Calculated properties

Si(100)-(2×1):Cl with one Cl per dimer Si atom, one impact of a neutral 35 eV Ar atom, incident along the normal, aimed at a point 0.1 Å from the highest Si atom, on a line that passes 0.75 Å from Cl 1.9 Å above the top and 0.10 Å from Si at the top, slab at 0 K, depths below the host's highest atom, negative above it / r²SCAN molecular dynamics (remark: one trajectory, not a mean) / projectile kinetic energy Ek at time 31.4 fs 9.83 eV / projectile kinetic energy Ek at time 41.3 fs 6.41 eV / projectile kinetic energy Ek at time 83.2 fs 1.11 eV / projectile kinetic energy Ek at time 155.2 fs 0.35 eV / projectile kinetic energy Ek at time 215.2 fs 1.13 eV / projectile kinetic energy Ek at time 269 fs 1.33 eV